We ran r2SCAN meta-GGA on V2RuPt2 (C2/m, no. 12) and found that its maximum ρλ over the transport axes is 25.0 ×10⁻¹⁶ Ω m².
We ran r2SCAN meta-GGA on Ni2PtZn (I4/mmm, no. 139) and found that its V_zz at the Ni nucleus is -1.36 ×10²¹ V/m², its EFG asymmetry parameter η at the Ni site is 0.00, its absolute value of eQV_zz/h at the nickel nucleus is 5.33 MHz, its Ni NQR frequency ν_NQR (highest line) is 2.67 MHz, its V_zz at the Zn nucleus is 2.57 ×10²¹ V/m² and its EFG asymmetry parameter η at the Zn site is 0.00.
When Na4NpO4(OH)3·2H2O (P-1, no. 2) is calculated with r²SCAN shifted to the HSE06 gap, the photon energy hν at the 1 per micron onset of direct absorption is 4.38 eV, the calculated offset of the absorption onset above the band gap is 0.79 eV, the photon energy hν at the 10 per micron onset of direct absorption is 4.73 eV, the optical absorption coefficient for vertical transitions at a wavelength of 589 nm is 0.00 per μm and the ideal solar cell efficiency for a 0.5 μm thick absorber with direct absorption only is 0.2 %.
We ran r2SCAN meta-GGA on Ca3PtSi3 (C2/m, no. 12) and found that its wavelength at the reflectance minimum is 690 nm and its dip reflectance is 35 %.
When ordered CoAs0.75P0.25 (Pm, no. 6) is calculated with r2SCAN meta-GGA, the magnetic polarization J is 0.15 T and the spin polarization at E_F is 48 %.
When Ba2Au6AlSi (Immm) is calculated with r2SCAN meta-GGA, the 3p orbital population per Si atom (occupied states) is 3.3 and the occupied Si 3p band centre relative to E_F is -4.12 eV.
When KNaSO4 (P-3m1, no. 164) is calculated with r2SCAN meta-GGA, the ΔE_f is -2.0 eV atom⁻¹.
When CaScMgPt2 (I-4m2) is calculated with r2SCAN meta-GGA, the optical absorption per unit volume of a small spherical particle in water between 400 and 700 nm is 20 μm²/μm³ and the optical absorption per unit volume of a small spherical particle in water between 700 and 1350 nm is 8.3 μm²/μm³.
We ran r2SCAN meta-GGA on Ti3NbIn2 (P4/mmm, no. 123) and found that its 5p orbital population per In atom (occupied states) is 2.4 and its occupied In 5p band centre relative to E_F is -2.77 eV.
When TaCrB2 (Amm2) is calculated with r2SCAN meta-GGA, the density of states at the Fermi level with spin-orbit coupling is 0.51 per eV per atom and the cohesive energy including spin-orbit coupling is 6.42 eV atom⁻¹.
When WMnP (Pnma, no. 62) is calculated with r2SCAN meta-GGA, the incompressibility is 222 GPa.
When Mg2MnPd5 (Pbam) is calculated with r2SCAN meta-GGA, the cell volume per atom is 15 Å³/atom.
When Sr2Pd6Ge3 (P-62m) is calculated with r2SCAN meta-GGA, the unscreened intraband plasma energy is 3.42 eV, the lowest of the three principal unscreened plasma energies is 3.06 eV, the energy of the lowest plasmon mode is 12.21 eV, the localized surface plasmon resonance quality factor −ε_1/ε_2 at 633 nm is 0.07, the opaque-surface solar absorptance α_sol is 42 % and the light transmittance τ_v of a 10 nm layer is 26 %.
When Ti4TaPt5 (P4/mmm, no. 123) is calculated with r2SCAN meta-GGA (remark: metallic, and in good metals electrons carry most of the heat), the K/G is 2.11, the longitudinal acoustic velocity is 5.00 km s⁻¹, the transverse elastic wave velocity v_t is 2.70 km s⁻¹, the mean sound speed is 3.01 km s⁻¹, the Debye temperature θ_D is 359 K and the glass limit of κ_lat is 0.93 W m-1 K-1.
When SrYIrO6 (P-31c, no. 163) is calculated with r2SCAN meta-GGA, the nearest-neighbour Ir–O distance is 1.90 Å, the nearest-neighbour Y–O distance is 2.24 Å and the nearest-neighbour Sr–O distance is 2.52 Å.
When C2H5N2Cl (Cmc21, no. 36) is calculated with r²SCAN+rVV10 shifted to the HSE06 gap, the index of refraction along a at a wavelength of 589 nm is 1.60, the refractive index for 589 nm light polarised parallel to the b-axis is 1.79 and the index of refraction for c-polarized light (589 nm) is 1.57.
We ran r2SCAN meta-GGA on Li2Pt (P6/mmm, no. 191) and found that its ε_2 at 3 eV excluding the intraband (Drude) term is 13 and its ε_2 at 5 eV excluding the intraband (Drude) term is 3.5.
We ran r²SCAN+U on SrFeP2O7 (P21/c, no. 14) and found that its hole effective mass at 4° from the a* axis is 21 m₀.
When Hf3Ru4P4 (Immm, no. 71) is calculated with r2SCAN meta-GGA, the density of states at the Fermi level with spin-orbit coupling is 0.41 per eV per atom and the cohesive energy including spin-orbit coupling is 6.09 eV atom⁻¹.
When the 119Sn Mössbauer spectrum of In2Sn3S7 (P21/m) is calculated with r2SCAN meta-GGA, the ⟨δ⟩ relative to CaSnO3 or SnO2 is 2.90 mm/s.
We ran HSE06 hybrid DFT on Cs2Ge3Cl8 (C2/m, no. 12) and found that its calculated E_g^dir is 3.69 eV and its calculated E_g^SOC is 3.68 eV.
When RbSr2IO6 (R-3, no. 148) is calculated with r2SCAN meta-GGA, the 4p orbital population per Rb atom (occupied states) is 5.9, the occupied Rb 4p band center relative to the valence band maximum is -9.05 eV, the 5p orbital population per I atom (occupied states) is 1.4, the occupied I 5p band center relative to the valence band maximum is -5.50 eV, the 2p orbital population per O atom (occupied states) is 5.1 and the occupied O 2p band center relative to the valence band maximum is -1.83 eV.
We ran r2SCAN meta-GGA on Mg4IrIn3 (P4/mmm) and found that its unscreened intraband plasma energy is 7.18 eV, its lowest of the three principal unscreened plasma energies is 6.66 eV, its energy of the lowest plasmon mode is 12.12 eV, its localized surface plasmon resonance quality factor −ε_1/ε_2 at 633 nm is 1.3, its opaque-surface solar absorptance α_sol is 20 % and its light transmittance τ_v of a 10 nm layer is 21 %.
When La2Cu4AuSi3 (P-4m2, no. 115) is calculated with r2SCAN meta-GGA, the ε_2 at 3 eV excluding the intraband (Drude) term is 12 and the ε_2 at 5 eV excluding the intraband (Drude) term is 8.1.
We ran r2SCAN meta-GGA on ZrNbB2 (Amm2) (remark: metallic, and in good metals electrons carry most of the heat) and found that its K/G is 1.27, its longitudinal acoustic velocity is 8.09 km s⁻¹, its transverse elastic wave velocity v_t is 5.02 km s⁻¹, its mean sound speed is 5.54 km s⁻¹, its Debye temperature θ_D is 711 K and its glass limit of κ_lat is 1.9 W m-1 K-1.
We ran r²SCAN+U on CrTi5(PO4)6 (P1, no. 1) and found that its nearest-neighbour P–O distance is 1.50 Å, its nearest-neighbour Cr–O distance is 1.92 Å and its nearest-neighbour Ti–O distance is 1.92 Å.
We ran r²SCAN+rVV10 shifted to the HSE06 gap on K4PtP2S8 (P-1) and found that its static refractive index n(0) is 2.07, its high-frequency dielectric constant is 4.28, its refractive index n (λ = 589 nm) is 2.14, its static electronic birefringence is 0.207, its optical anisotropy Δn (589 nm) is 0.242 and its V-number is 19.
When MgIr4Zn8 (I4/mmm, no. 139) is calculated with r2SCAN meta-GGA, the color coordinate L* is 73, the a* value is 5, the colour coordinate b* is 10 and the colour coordinate C* (CIELAB) is 11.
We ran r2SCAN meta-GGA on Sr3Au4In4 (Immm, no. 71) and found that its optical absorption per unit volume of a small spherical particle in water between 400 and 700 nm is 20 μm²/μm³ and its optical absorption per unit volume of a small spherical particle in water between 700 and 1350 nm is 6.3 μm²/μm³.
When LiCu(SO4)(OH) (P21/m) is calculated with r2SCAN meta-GGA, the hole effective mass along b is 2.4 m₀, the hole mass along an axis tilted 11° from [101] is 16 m₀ and the hole mass along an axis tilted 17° from [10−1] is 29 m₀.
We ran r2SCAN meta-GGA on Sr2SnN2 (Cmce, no. 64) and found that its color coordinate L* is 56, its a* value is -1, its colour coordinate b* is -8 and its colour coordinate C* (CIELAB) is 8.
We ran r2SCAN meta-GGA on MnIrPtGa (I-4m2, no. 119) and found that its ε_2 at 3 eV excluding the intraband (Drude) term is 17 and its ε_2 at 5 eV excluding the intraband (Drude) term is 8.2.